formula, symmetry, system, method, remark, DOS within ~0.4 eV of EF [states/eV per atom]
La3RhPt2Sn3, #157, "neutral Pt interstitial (Pt_i), 27-atom host supercell", r2SCAN, -, 0.392
BaRu2AsP, #107, "neutral P interstitial (P_i), 25-atom host supercell", HSE12s, -, 0.260
Nb4ZnC2P, #187, "neutral Nb antisite on the Zn site (Nb_Zn), 32-atom host supercell", HSE06, -, 0.293
TaCuGe2, #129, "neutral Cu antisite on the Ta site (Cu_Ta), 32-atom host supercell", HSE06, -, 0.193
IrGe4, #152, "Sn-for-Ge substitution (Sn_Ge) (site 2 of 3), sublattice concentration 1/24", MS0, -, 0.225
Pt2Cu, P-1, "neutral Cu vacancy (next to 4 Cu and 8 Pt), 36-atom cell", r2SCAN, -, 0.845
ZrTi6Sn4, #166, -, HISS, -, 0.672
TaNbCAs, #164, -, r2SCAN, -, 0.319
Y3Ir2RhZn3, #189, "Pd-for-Ir substitution (Pd_Ir), with 25% palladium", HSEsol, -, 0.425
Ta2S3, #182, -, HSE06, -, 0.398
Rh3S8, #148, "P-for-S substitution (P_S) (4-fold site), sublattice concentration 1/24", LAK, -, 0.311
Pt14BiSi20, #1, far configuration, r2SCAN, -, 0.247
Sr2PdSn3, #69, "Pt-for-Pd substitution (Pt_Pd), sublattice concentration 1/4", HSE06, -, 0.371
AuInSn, #216, "neutral In antisite on the Au site (In_Au), 24-atom host supercell", LAK, doubtful, 0.322
Pd2AgSe4, #141, "In-for-Ag substitution (In_Ag), sublattice concentration 1/4", HSE06, -, 0.450
Hf2ZrNbN4, #123, "neutral Hf monovacancy (V_Hf), 32-atom host supercell", r2SCAN, -, 0.357